When NpOSe [No. 129] is calculated with HSE12s, the largest single-site spin moment (m_max) is 2.796 Bohr magnetons.
We ran r2SCAN on a neutral oxygen-site vacancy (site 5 of 6) in Bi4V2O11 [No. 2] (34-atom cell) and found that its total spin moment ms of the cell is 2 Bohr magnetons and its largest single-site spin moment (m_max) is 1.376 Bohr magnetons.
When the (110) Sc5RuAl4 surface [No. 123] (7.0 Å film) is calculated with r2SCAN, the average nearest-neighbour interatomic distance is 2.851 angstrom, the film thickness measured between the outermost atomic centers is 5.053 angstrom and the shortest interatomic distance d_min is 2.645 angstrom.
When hafnium incorporated on the zirconium sublattice in Zr2Rh2Ag [No. 127] (1 in 12) is calculated with PET-OMAD-S (machine-learned potential), the energy of substitution is -0.04 eV.